Simulation summary

crystal & case & theory & remark & result \\
\hline
the reaction Ir(acac)(CO)2* → Ir(CO)2* + acac* on Ir(211) precovered with 6.6 CH3 per nm² & 1.82 nm² cell, acac: acetylacetonate & RPBE//rev-vdW-DF2 & - & transition-state level on the energy profile, with the gas-phase reactant as zero 2.44 eV; ΔΔE_TS (covered − clean, each vs. gas phase) 4.49 eV \\
surface step SiH3CH3* → CH3* + SiH3* on Si-terminated tetragonal MoSi2(112) with a preadsorbed Si coverage of 16.9 nm⁻² & 1.24 nm² of surface per periodic cell & RPBE//rev-vdW-DF2 & the layer has a lower arrangement that the search missed; the surface itself rearranges; counts from the reactant's rearranged layer; the top may be too high, as its layer is in a higher form than the reactant's & transition-state level on the energy profile, with the gas-phase reactant as zero 1.73 eV \\
Co(CO)3(NO)(ads) → Co(CO)3(ads) + NO(ads) on CoSi2(111) (Si termination, H precoverage 8.1 nm⁻²) & 1.12 nm² of surface per periodic cell & r2SCAN+rVV10//rev-vdW-DF2 & the same calculation in rev-vdW-DF2 missed its lab check on clean surfaces' barriers; counts from the reactant's rearranged layer; the top may be too high, as its layer is in a higher form than the reactant's; any barrier to entering the layer is left out; DFT didn't follow the whole path & transition-state level on the energy profile, with the gas-phase reactant as zero -0.31 eV \\
reaction NiCp(NO)* → Ni(NO)* + (Cp)* on Ni-terminated δ-Ni2Si(100) (axes b < a < c) precovered with 22.9 Ni per nm² & 1.05 nm² of surface per periodic cell & r2SCAN+rVV10//rev-vdW-DF2 & the same calculation in rev-vdW-DF2 missed its lab check on clean surfaces' barriers; the saddle has no imaginary mode on a rigid slab; may include the slab's own magnetism & transition-state level on the energy profile, with the gas-phase reactant as zero -3.74 eV \\